r2SCAN predicts that an O atom (bonded to 1 In and 3 Zn at 1.95 to 2.16 Å) in amorphous In-Zn mixed oxide with a molar In-to-Zn ratio of 1:2 (undefected host, quenched structure no. 6) (remark: such values missed their lab check; a learned potential made the glass) has a nuclear quadrupole coupling constant C_Q of ¹⁷O of 2.19 MHz and a quadrupolar asymmetry parameter η_Q of 0.53.
r2SCAN gives an O atom (bonded to 3 In and 1 Ga; 2.97 Å from the defect) at interstitial H (charge -1; as a hydroxyl; nearest metals In at 2.4 Å, Ga at 2.6 Å, In at 2.6 Å, In at 2.7 Å and In at 2.8 Å) in amorphous In-Ga mixed oxide with a molar In-to-Ga ratio of 3:1 (remark: such values missed their lab check; a learned potential made the glass; it may ionize in a larger cell; metals trap two of the electrons, and in HSE06 such forms are almost never as stable as charge +1) a nuclear quadrupole coupling constant C_Q of ¹⁷O of -2.50 MHz and a quadrupolar asymmetry parameter η_Q of 0.78.
r2SCAN gives an O atom (bonded to 2 In and 1 Zn; 2.59 Å from the defect) at an O vacancy with one H 2.4 Å away (charge -1; as H on metal; the missing O was bonded to 2 In, 1 Ga and 1 Zn; the metals nearest to the vacant site are In at 1.7 Å, Ga at 1.9 Å, Zn at 2.3 Å, In at 2.6 Å and Zn at 3.4 Å) in non-crystalline In–Ga–Zn oxide with [In]:[Ga]:[Zn] = 1:3:6 (remark: such values missed their lab check; a learned potential made the glass; it may ionize in a larger cell; metals trap two of the electrons, and in HSE06 such forms are almost never as stable as charge +1) a nuclear quadrupole coupling constant C_Q of ¹⁷O of 4.17 MHz and a quadrupolar asymmetry parameter η_Q of 0.65.
HSE06 on r²SCAN geometries gives an O atom (bonded to 1 In and 2 Ga; 3.82 Å from the defect) at interstitial H (charge -1; as H on metal; nearest metals Ga at 1.6 Å, In at 2.0 Å, In at 3.3 Å, Ga at 3.4 Å and Ga at 3.5 Å) in amorphous In-Ga mixed oxide with a molar In-to-Ga ratio of 1:5 (remark: such values missed their lab check; a learned potential made the glass; usually not the lowest form at this charge) a nuclear quadrupole coupling constant C_Q of ¹⁷O of 4.82 MHz.
r2SCAN predicts that an O atom (bonded to 1 In, 1 Ga and 1 Zn at 1.80 to 2.11 Å) in non-crystalline In–Ga–Zn oxide with [In]:[Ga]:[Zn] = 2:3:1 (undefected host, quenched structure no. 8) (remark: such values missed their lab check; a learned potential made the glass) has a nuclear quadrupole coupling constant C_Q of ¹⁷O of 3.54 MHz and a quadrupolar asymmetry parameter η_Q of 0.70.
r2SCAN predicts that an O atom (bonded to 1 In and 2 Ga at 1.85 to 2.18 Å) in amorphous In-Ga mixed oxide with a molar In-to-Ga ratio of 1:1 (undefected host, quenched structure no. 7) (remark: such values missed their lab check; a learned potential made the glass; the sign means little, as η is near 1) has a nuclear quadrupole coupling constant C_Q of ¹⁷O of 2.53 MHz and a quadrupolar asymmetry parameter η_Q of 0.92.
HSE06 on r²SCAN geometries gives an O atom (bonded to 1 In and 2 Ga; 3.39 Å from the defect) at interstitial H (charge -1; as a hydroxyl; nearest metals Ga at 2.4 Å, Ga at 2.6 Å, Zn at 2.7 Å, Ga at 2.8 Å and In at 3.0 Å) in amorphous In-Ga-Zn oxide (In:Ga:Zn = 1:4:1) (remark: such values missed their lab check; a learned potential made the glass; it may ionize in a larger cell; metals trap two of the electrons, and in HSE06 such forms are almost never as stable as charge +1) a nuclear quadrupole coupling constant C_Q of ¹⁷O of 5.84 MHz.
LAK on r²SCAN geometries predicts that an O atom (bonded to 2 In and 1 Ga; 3.88 Å from the defect) at interstitial H (charge +1; as a hydroxyl; nearest metals Ga at 2.4 Å, In at 2.8 Å, Ga at 2.8 Å, In at 3.0 Å and Ga at 3.1 Å) in amorphous In-Ga mixed oxide with a molar In-to-Ga ratio of 1:2 (remark: such values missed their lab check; a learned potential made the glass) has a nuclear quadrupole coupling constant C_Q of ¹⁷O of 5.27 MHz.
HSE06 on r²SCAN geometries predicts that an O atom (bonded to 2 Ga and 2 Zn at 1.83 to 2.14 Å) in non-crystalline In–Ga–Zn oxide with [In]:[Ga]:[Zn] = 3:2:1 (undefected host, quenched structure no. 8) (remark: such values missed their lab check; a learned potential made the glass) has a nuclear quadrupole coupling constant C_Q of ¹⁷O of 3.74 MHz.
LAK on r²SCAN geometries predicts that an O atom (bonded to 4 In; to 3 In without the defect; 3.02 Å from the defect) at interstitial H (charge -1; as a hydroxyl; nearest metals In at 2.6 Å, In at 2.7 Å, In at 2.8 Å, In at 2.8 Å and In at 2.9 Å) in amorphous form of In2O3 (remark: such values missed their lab check; a learned potential made the glass; metals trap two of the electrons, and in HSE06 such forms are almost never as stable as charge +1; includes a lasting rearrangement of the glass) has a nuclear quadrupole coupling constant C_Q of ¹⁷O of 1.15 MHz.
LAK on r²SCAN geometries predicts that an O atom (bonded to 1 Ga and 3 Zn; 3.58 Å from the defect) at interstitial H (charge -1; as a hydroxyl; nearest metals Zn at 2.5 Å, Ga at 2.6 Å, Ga at 2.6 Å, Zn at 2.7 Å and Zn at 2.9 Å) in amorphous Ga-Zn mixed oxide with a molar Ga-to-Zn ratio of 1:1 (remark: such values missed their lab check; a learned potential made the glass; metals trap two of the electrons) has a nuclear quadrupole coupling constant C_Q of ¹⁷O of -3.15 MHz.
r2SCAN predicts that an O atom (bonded to 3 In and 1 Zn; 3.34 Å from the defect) at interstitial H (charge -1; as a hydroxyl; nearest metals Zn at 2.4 Å, In at 2.5 Å, Zn at 2.6 Å, In at 2.8 Å and In at 3.1 Å) in amorphous In-Zn mixed oxide with a molar In-to-Zn ratio of 2:1 (remark: such values missed their lab check; a learned potential made the glass; metals trap two of the electrons, and in HSE06 such forms are almost never as stable as charge +1; includes a lasting rearrangement of the glass) has a nuclear quadrupole coupling constant C_Q of ¹⁷O of -2.09 MHz and a quadrupolar asymmetry parameter η_Q of 0.81.